Computed values

## Nb10Sn7 in P-31m
r²SCAN results
cell volume per atom: 20 A^3/atom